| crystal | system | method | remark | preferred charge state in the p-type limit (Fermi level at the In0.5Ga0.5As VBM) [e] | equilibrium charge state with E_F at the conduction band edge of In0.5Ga0.5As [e] |
|---|---|---|---|---|---|
| interstitial H near the interface of Al2O3 on cation-terminated In0.5Ga0.5As(001) | 0.4 Å into the amorphous Al2O3 from interface 1, the upper cation-terminated (001) face of In0.5Ga0.5As against Al2O3, bonded to 1 O at charge +1, bonded to 1 In at charge -1 | TASK | one site in one model; shallow levels aren't counted; includes a wider rearrangement of the stack | 1 | -1 |